When BaPd₂P₂ (I4/mmm) is calculated with MACE-MPA-0 (machine-learned potential), the Hill-averaged shear modulus GH is 25.58 GPa, the Hill-averaged Young's modulus is 67.53 GPa, the elastic stiffness c11 is 115.7 GPa, the elastic stiffness c12 is 28.43 GPa, the elastic stiffness c13 is 48.75 GPa and the elastic stiffness c33 is 81.59 GPa.